Calculated properties

Compound	Symmetry	Functional	Remark	Formation energy from the elements [eV/atom]
Hf₃TaAl₂C₂	P3̄m1	PET-MAD-S 1.6 (machine-learned potential)	-	-0.74
ordered Mg₀.₂₅Cd₀.₇₅Se₀.₇₅Te₀.₂₅	Pmm2	PBEsol	-	-0.57
Cs2GeCl3Br	I4mm	LDA	-	-1.87
Sb₃S₃O	P6₃/m	MS2	doubtful: it includes the strain energy of another functional's geometry	-0.39
LiZnBN2	I-4m2	r2SCAN+rVV10	-	-0.77
MoAl₅	R3̄c	PBEsol	-	-0.24
YIn₂As₃	I4/mmm	SevenNet-l3i5 (machine-learned potential)	-	-0.49
RuCuCo₂Al₄	I4/mmm	PBEsol	-	-0.54
Sr₂SI₂	R3̄m	PBEsol+D3(BJ)	-	-2.19
Co₂Fe₄Ni₃	C2/m	PET-OMat-S (machine-learned potential)	-	0.02
VWTi₂C₄	R3̄m	r2SCAN	-	-0.69
SrAl₂HfO₆	R32	LDA	-	-3.47